Calculated properties

Ac1 As1 Ca1 Te1 (#160); r2SCAN+rVV10 shifted to the HSE06 gap; calculated excess of the optical onset over the energy gap 0.55 eV; direct-transition absorption onset at α = 10 × 10⁴ cm⁻¹ 2.16 eV; coefficient of direct absorption for 589 nm light 7.2 per μm; maximum theoretical PV efficiency for a 0.5-micrometer-thick absorber (direct absorption only) 14.9 %